Relaxed structures from a DFT study of Sb on P's site at the In core of the 90° Shockley partial in InP (F-43m)

They can include metastable forms and reference structures, such as a clean host or a free molecule. Learned potentials proposed many of the starting structures, and made any amorphous part.

The defect in the dipole's cell (In288P287Sb, charge -2), relaxed in r2SCAN:
576
Lattice="20.4103 -20.5032 0.021 22.9027 20.5032 -0.0398 0 0 16.707" pbc="T T T"
P 21.226 -17.523 0.042
In 23.618 -16.661 0.034
P 16.28 -14.1 0.036
P 23.512 -14.101 0.017
In 18.695 -13.245 0.029
P 11.417 -10.684 0.037
P 18.671 -10.68 0.016
In 13.844 -9.827 0.009
In 21.084 -9.826 0.007
In 30.683 -6.452 -0.003
In 8.949 -6.376 0.034
P 37.664 -3.886 0.024
P 8.852 -3.819 0.035
P 16.472 -3.841 -0.001
In 3.967 -2.983 0.034
P 39.735 -0.442 0.005
P 36.881 2.93 0.028
In 39.287 3.837 0.016
P 31.888 6.346 0.031
P 24.605 6.423 -0.018
P 17.452 6.466 -0.011
In 34.314 7.23 0.014
In 19.841 7.305 -0.017
In 27.029 7.261 -0.01
P 27.054 9.823 -0.004
P 19.839 9.853 -0.004
In 15.041 10.654 0.013
In 22.238 10.702 -0.009
In 29.475 10.675 0.013
P 29.439 13.24 -0.001
P 22.182 13.254 -0.001
In 17.373 14.076 0.002
In 24.586 14.104 -0.005
P 24.462 16.657 -0.004
In 19.618 17.51 0.003
P 3.575 -0.442 0.111
In 1.154 0.427 0.064
In 8.194 0.414 0.055
In 31.893 3.759 0.077
P 14.995 13.195 0.06
In 33.114 -3.056 0.19
In 14.593 0.62 0.152
P 33.81 -0.647 0.711
In 12.051 0.679 1.257
P 12.742 -3.776 1.939
P 35.972 -0.522 1.944
In 12.673 -6.345 2.025
P 27.203 -3.87 2.048
In 29.602 -3.043 2.047
P 29.977 -0.503 1.955
P 22.95 -0.427 2.036
In 25.395 0.442 1.958
P 25.716 2.99 2.039
P 11.44 3.081 1.975
In 28.179 3.807 2.042
In 6.753 3.907 2.036
In 13.81 3.958 2.028
In 9.068 7.29 2.026
P 17.627 -17.515 2.136
In 20.031 -16.657 2.13
P 19.913 -14.098 2.114
P 27.085 -14.052 2.067
In 15.025 -13.285 2.125
In 22.316 -13.246 2.104
P 15.033 -10.701 2.11
P 22.28 -10.688 2.093
P 29.449 -10.675 2.067
In 31.862 -9.89 2.073
In 10.213 -9.787 2.128
In 17.456 -9.831 2.105
In 24.678 -9.823 2.086
P 31.845 -7.358 2.067
P 17.509 -7.261 2.103
P 24.708 -7.269 2.076
P 10.224 -7.202 2.118
In 19.934 -6.405 2.089
In 27.109 -6.424 2.067
P 5.222 -3.823 2.133
P 20.089 -3.843 2.086
In 22.515 -2.966 2.059
In 36.501 -3.011 2.123
In 15.259 -2.924 2.067
P 15.941 -0.436 2.074
In 18.308 0.437 2.07
In 40.861 0.434 2.107
P 4.4 2.971 2.094
P 18.523 2.997 2.068
In 35.562 3.679 2.119
In 20.914 3.868 2.066
P 35.508 6.294 2.093
P 21.01 6.426 2.074
P 28.247 6.379 2.069
P 13.852 6.49 2.068
In 30.684 7.22 2.123
In 16.254 7.287 2.078
In 23.413 7.285 2.074
P 16.245 9.828 2.096
P 23.436 9.843 2.083
P 30.702 9.804 2.1
In 18.633 10.691 2.086
In 25.848 10.695 2.084
P 18.573 13.239 2.094
P 25.808 13.255 2.088
In 20.963 14.098 2.087
In 28.224 14.118 2.091
P 20.832 16.647 2.087
In 23.218 17.51 2.08
P 22.865 20.057 2.087
In 34.221 -6.494 2.191
In 7.643 -2.924 2.16
In 4.824 0.426 2.172
P 33.038 2.856 2.213
P 34.159 -3.967 2.311
P 7.284 -0.376 2.293
In 32.326 0.365 2.493
Sb 12.286 -0.424 3.837
In 28.812 0.42 4.004
P 30.634 -4.074 4.115
P 23.668 -3.847 4.149
In 11.561 -3.078 4.12
In 26.075 -2.988 4.133
P 26.424 -0.443 4.106
In 37.201 0.395 4.059
P 14.959 3.022 4.114
P 22.094 2.993 4.149
P 7.871 3.113 4.146
In 10.268 3.928 4.097
In 24.516 3.853 4.134
P 10.262 6.474 4.109
P 21.233 -17.522 4.217
In 23.631 -16.668 4.207
P 16.282 -14.108 4.207
P 23.508 -14.111 4.191
In 25.901 -13.253 4.176
In 18.696 -13.25 4.199
P 11.418 -10.696 4.21
P 18.673 -10.687 4.188
P 25.851 -10.701 4.171
In 28.248 -9.87 4.159
In 13.831 -9.786 4.189
In 21.084 -9.833 4.18
P 21.129 -7.273 4.171
P 28.24 -7.332 4.155
P 13.853 -7.201 4.165
In 30.655 -6.591 4.158
In 16.299 -6.37 4.185
In 23.533 -6.403 4.161
In 9.001 -6.303 4.214
P 37.686 -3.869 4.211
P 16.424 -3.803 4.186
P 9.004 -3.711 4.229
In 3.932 -2.995 4.21
In 18.892 -2.959 4.166
P 3.55 -0.45 4.2
P 19.364 -0.427 4.212
P 39.682 -0.436 4.177
In 1.141 0.428 4.196
In 21.795 0.441 4.152
In 14.882 0.46 4.191
P 29.359 2.938 4.157
P 36.872 2.957 4.199
In 39.288 3.831 4.178
In 17.345 3.869 4.151
P 31.881 6.333 4.232
P 17.422 6.422 4.168
P 24.617 6.416 4.154
In 34.314 7.215 4.181
In 12.658 7.294 4.157
In 19.815 7.278 4.163
In 27.04 7.264 4.155
P 12.643 9.83 4.158
P 19.825 9.831 4.172
P 27.071 9.833 4.167
In 15.048 10.639 4.191
In 22.223 10.689 4.171
In 29.494 10.701 4.181
P 15.018 13.172 4.232
P 22.167 13.243 4.177
P 29.483 13.278 4.175
In 17.38 14.088 4.187
In 24.57 14.094 4.174
P 24.434 16.647 4.174
In 19.638 17.528 4.177
In 31.867 3.744 4.295
In 32.933 -3.123 4.395
In 8.345 0.603 4.457
P 32.243 -0.634 4.978
In 10.765 0.668 5.84
P 30.185 -0.649 5.878
P 29.449 -10.684 6.247
In 27.101 -6.45 6.245
P 27.178 -3.898 6.227
P 20.091 -3.848 6.244
In 29.579 -3.137 6.188
In 22.515 -2.975 6.241
P 36.151 -0.456 6.206
P 22.94 -0.437 6.242
In 25.344 0.459 6.22
P 18.5 2.988 6.244
P 25.694 3.002 6.234
P 11.428 3.102 6.2
In 28.141 3.845 6.22
In 13.837 3.871 6.224
In 20.904 3.851 6.235
P 13.842 6.426 6.23
P 21.003 6.412 6.248
In 9.069 7.274 6.21
In 23.409 7.269 6.242
P 17.612 -17.516 6.312
In 20.02 -16.662 6.304
P 19.905 -14.102 6.291
P 27.084 -14.067 6.278
In 22.31 -13.253 6.28
In 15.069 -13.24 6.294
P 15.05 -10.669 6.274
P 22.273 -10.693 6.27
In 31.853 -9.872 6.27
In 10.217 -9.794 6.3
In 17.472 -9.82 6.275
In 24.671 -9.83 6.254
P 17.52 -7.257 6.259
P 24.697 -7.277 6.25
P 31.839 -7.338 6.271
P 10.225 -7.208 6.3
In 34.23 -6.504 6.334
In 19.942 -6.405 6.257
In 12.671 -6.344 6.295
P 5.183 -3.865 6.292
P 12.738 -3.768 6.301
In 7.589 -2.95 6.303
In 36.488 -2.997 6.288
In 15.239 -2.91 6.29
In 4.607 0.413 6.335
In 18.165 0.438 6.31
In 40.872 0.434 6.255
P 4.386 2.975 6.283
In 35.649 3.822 6.302
In 6.758 3.887 6.27
P 28.236 6.406 6.253
P 35.556 6.392 6.277
In 30.674 7.243 6.3
In 16.234 7.269 6.258
P 16.238 9.814 6.28
P 23.429 9.827 6.256
P 30.699 9.82 6.276
In 18.627 10.68 6.262
In 25.842 10.673 6.256
P 18.576 13.229 6.271
P 25.791 13.231 6.26
In 20.962 14.101 6.267
In 28.205 14.086 6.259
P 20.833 16.653 6.269
In 23.22 17.519 6.267
P 22.898 20.071 6.261
P 34.172 -3.973 6.418
P 6.966 -0.462 6.359
P 15.716 -0.378 6.428
P 33.22 2.932 6.385
In 33.778 0.425 6.728
P 10.526 -0.457 8.131
In 29.137 0.419 8.117
P 26.633 -0.435 8.22
In 25.891 -13.204 8.349
P 25.864 -10.658 8.345
In 28.268 -9.83 8.332
P 28.282 -7.282 8.334
In 30.683 -6.453 8.349
In 23.537 -6.4 8.341
P 30.732 -3.906 8.317
P 16.473 -3.843 8.34
P 23.684 -3.839 8.328
In 18.919 -2.987 8.342
In 26.094 -2.96 8.309
In 11.263 -2.926 8.276
P 19.385 -0.456 8.346
In 21.78 0.447 8.319
In 37.306 0.366 8.322
P 7.937 2.981 8.337
P 22.08 2.996 8.329
P 29.404 2.964 8.279
P 15.014 3.11 8.331
In 10.287 3.929 8.301
In 17.388 3.912 8.336
In 24.5 3.866 8.322
P 24.603 6.421 8.338
P 10.252 6.468 8.307
P 17.444 6.455 8.344
In 12.66 7.261 8.317
In 19.834 7.298 8.338
In 27.028 7.258 8.345
P 12.649 9.799 8.324
In 22.233 10.696 8.346
P 21.222 -17.522 8.395
In 23.614 -16.661 8.385
P 16.28 -14.101 8.389
P 23.511 -14.101 8.368
In 18.695 -13.245 8.381
P 11.417 -10.685 8.396
P 18.671 -10.68 8.368
In 13.843 -9.826 8.375
In 21.084 -9.826 8.358
P 13.898 -7.258 8.354
P 21.128 -7.264 8.35
In 8.945 -6.385 8.388
In 16.329 -6.399 8.355
P 37.663 -3.887 8.377
P 8.845 -3.828 8.396
In 3.956 -2.99 8.394
P 39.736 -0.442 8.355
In 1.13 0.427 8.416
In 8.137 0.4 8.435
P 36.88 2.929 8.381
In 31.893 3.759 8.431
In 39.286 3.836 8.368
P 31.888 6.345 8.387
In 34.314 7.23 8.371
P 19.835 9.847 8.351
P 27.052 9.82 8.351
In 15.039 10.652 8.368
In 29.474 10.671 8.367
P 14.994 13.194 8.415
P 22.176 13.249 8.354
P 29.434 13.234 8.355
In 17.372 14.075 8.356
In 24.579 14.098 8.352
P 24.452 16.651 8.352
In 19.617 17.51 8.357
In 33.114 -3.056 8.543
P 3.542 -0.451 8.465
In 14.542 0.598 8.528
P 33.812 -0.647 9.065
In 12.064 0.6 9.833
P 12.754 -3.728 10.295
P 29.979 -0.502 10.307
P 35.974 -0.522 10.298
In 25.4 0.442 10.312
P 27.082 -14.057 10.424
P 22.28 -10.688 10.444
P 29.445 -10.668 10.423
In 31.86 -9.889 10.426
In 24.678 -9.824 10.437
P 31.844 -7.357 10.421
P 24.708 -7.27 10.428
In 19.938 -6.408 10.442
In 27.108 -6.423 10.417
In 12.671 -6.308 10.397
P 27.203 -3.869 10.4
P 20.091 -3.847 10.439
In 22.516 -2.967 10.412
In 29.603 -3.043 10.4
In 15.278 -2.926 10.411
P 22.957 -0.429 10.393
In 18.279 0.431 10.445
P 4.391 2.977 10.449
P 11.434 3.047 10.372
P 18.514 2.989 10.424
P 25.719 2.99 10.393
In 28.181 3.81 10.396
In 6.751 3.9 10.395
In 13.796 3.95 10.394
In 20.906 3.864 10.422
P 35.51 6.294 10.448
P 21.005 6.421 10.429
P 28.25 6.382 10.424
P 13.845 6.482 10.425
In 9.06 7.298 10.387
In 16.248 7.278 10.433
In 23.409 7.283 10.429
P 23.434 9.84 10.437
In 18.629 10.686 10.441
In 25.847 10.693 10.44
P 18.57 13.235 10.448
P 25.808 13.253 10.443
In 20.959 14.095 10.443
In 28.224 14.117 10.448
P 20.827 16.644 10.442
In 23.213 17.508 10.437
P 22.855 20.054 10.446
P 17.624 -17.516 10.489
In 20.027 -16.656 10.484
P 19.911 -14.098 10.466
In 15.027 -13.288 10.48
In 22.315 -13.246 10.455
P 15.037 -10.704 10.468
In 10.217 -9.774 10.486
In 17.458 -9.832 10.459
P 17.513 -7.262 10.456
P 10.23 -7.185 10.474
In 34.22 -6.494 10.545
P 5.219 -3.827 10.489
In 36.501 -3.011 10.477
In 7.64 -2.925 10.523
P 15.907 -0.438 10.453
In 4.767 0.429 10.529
In 40.854 0.432 10.462
In 35.563 3.679 10.473
In 30.687 7.226 10.479
P 16.242 9.821 10.451
P 30.707 9.812 10.455
P 7.207 -0.39 10.647
P 33.039 2.856 10.567
P 34.158 -3.967 10.665
In 32.327 0.365 10.846
P 12.346 -0.426 12.208
In 28.815 0.422 12.357
In 37.201 0.395 12.414
P 23.504 -14.107 12.545
In 25.897 -13.251 12.529
P 18.675 -10.688 12.542
P 25.848 -10.699 12.524
In 28.242 -9.861 12.511
In 13.833 -9.78 12.542
In 21.086 -9.834 12.533
P 21.132 -7.275 12.525
P 28.238 -7.325 12.508
P 13.859 -7.192 12.517
In 30.655 -6.589 12.511
In 16.307 -6.369 12.539
In 23.536 -6.404 12.514
P 30.634 -4.072 12.469
P 16.43 -3.804 12.539
P 23.669 -3.848 12.502
In 18.896 -2.964 12.521
In 26.076 -2.988 12.487
In 11.648 -2.888 12.454
P 26.429 -0.443 12.459
P 39.681 -0.436 12.536
In 14.737 0.407 12.537
In 21.799 0.441 12.504
P 29.361 2.94 12.51
P 14.933 2.979 12.466
P 22.097 2.993 12.5
P 7.878 3.116 12.504
In 17.32 3.843 12.504
In 39.289 3.828 12.532
In 10.271 3.945 12.469
In 24.518 3.857 12.486
P 17.411 6.401 12.52
P 24.622 6.42 12.507
P 10.259 6.487 12.468
In 34.315 7.219 12.535
In 12.656 7.298 12.511
In 19.804 7.267 12.516
In 27.045 7.274 12.508
P 12.642 9.833 12.512
P 19.821 9.822 12.526
P 27.083 9.845 12.52
In 15.048 10.638 12.545
In 22.219 10.685 12.525
In 29.506 10.725 12.535
P 22.166 13.239 12.531
P 29.51 13.308 12.528
In 17.379 14.087 12.541
In 24.569 14.092 12.528
P 24.434 16.645 12.528
In 19.637 17.528 12.532
P 21.227 -17.522 12.571
In 23.623 -16.663 12.561
P 16.285 -14.111 12.56
In 18.697 -13.25 12.553
P 11.42 -10.69 12.564
In 9.031 -6.242 12.566
P 37.685 -3.87 12.565
P 9.069 -3.633 12.575
In 3.933 -2.995 12.567
P 3.533 -0.453 12.57
P 19.371 -0.433 12.565
In 1.128 0.427 12.557
P 36.872 2.956 12.553
In 31.869 3.747 12.649
P 31.883 6.336 12.586
P 15.017 13.171 12.586
In 32.933 -3.122 12.749
In 8.351 0.597 12.739
P 32.244 -0.634 13.331
In 10.842 0.593 13.961
P 30.186 -0.648 14.233
In 29.58 -3.136 14.542
P 11.439 3.037 14.529
P 19.905 -14.102 14.646
P 27.082 -14.063 14.63
In 22.31 -13.252 14.636
In 15.071 -13.242 14.645
P 15.054 -10.673 14.621
P 22.274 -10.692 14.626
P 29.445 -10.668 14.599
In 31.853 -9.868 14.624
In 17.474 -9.82 14.629
In 24.671 -9.828 14.609
P 17.524 -7.258 14.614
P 24.697 -7.275 14.605
P 31.839 -7.334 14.625
P 10.232 -7.186 14.649
In 19.946 -6.407 14.611
In 27.101 -6.447 14.6
In 12.672 -6.308 14.628
P 20.094 -3.85 14.6
P 27.178 -3.896 14.582
P 5.207 -3.847 14.641
P 12.746 -3.721 14.634
In 22.517 -2.976 14.594
In 36.488 -2.997 14.642
In 7.616 -2.916 14.641
P 36.151 -0.456 14.562
P 22.948 -0.439 14.59
In 18.149 0.438 14.641
In 40.873 0.433 14.614
In 25.35 0.46 14.572
P 4.384 2.981 14.634
P 18.5 2.986 14.593
P 25.697 3.004 14.586
In 28.144 3.849 14.573
In 6.754 3.889 14.621
In 13.828 3.867 14.568
In 20.904 3.851 14.584
P 13.839 6.422 14.58
P 21.005 6.412 14.6
P 28.239 6.411 14.605
P 35.557 6.392 14.63
In 9.061 7.294 14.56
In 16.232 7.264 14.609
In 23.411 7.272 14.594
P 16.238 9.811 14.632
P 23.434 9.831 14.608
P 30.704 9.83 14.629
In 18.627 10.679 14.614
In 25.847 10.681 14.608
P 18.576 13.228 14.624
P 25.803 13.24 14.611
In 20.962 14.101 14.62
In 28.217 14.103 14.609
P 20.834 16.653 14.623
In 23.221 17.519 14.62
P 22.898 20.071 14.626
P 17.613 -17.517 14.668
In 20.02 -16.662 14.66
In 10.22 -9.778 14.65
In 34.23 -6.502 14.688
In 15.252 -2.914 14.652
P 7.002 -0.426 14.689
P 15.695 -0.379 14.747
In 4.632 0.422 14.68
P 33.221 2.933 14.739
In 35.65 3.822 14.656
In 30.677 7.252 14.652
P 34.172 -3.972 14.772
In 33.778 0.426 15.082
P 10.553 -0.465 16.303
In 29.137 0.42 16.472
In 11.274 -2.921 16.633
P 26.633 -0.434 16.575
P 29.404 2.965 16.632
In 10.289 3.936 16.608
P 10.254 6.474 16.64
In 25.891 -13.2 16.702
P 25.863 -10.654 16.699
In 28.268 -9.826 16.69
P 13.899 -7.259 16.679
P 21.128 -7.264 16.707
P 28.281 -7.279 16.69
In 16.328 -6.398 16.707
In 23.538 -6.4 16.696
P 30.732 -3.905 16.671
P 23.684 -3.839 16.683
In 18.919 -2.985 16.695
In 26.094 -2.959 16.664
P 19.389 -0.455 16.672
In 21.784 0.448 16.661
In 37.306 0.367 16.678
P 7.942 2.99 16.686
P 22.082 2.998 16.679
P 15.034 3.133 16.672
In 17.405 3.927 16.685
In 24.502 3.868 16.673
In 12.663 7.264 16.667
P 12.65 9.802 16.676
